Computed values

compound  symmetry  system  theory  calculated electronic band gap [eV]
(10-10) CuPt3Y2 surface  P63/mmc, #194  9.4 Å film  HISS  0.00